Calculated properties

Formula; Symmetry; Theory; Crystal density [g/cm^3]; E_compound − E_competing phases [meV atom⁻¹]
CuF4Mn; #109; r2SCAN+U; 4.31; 19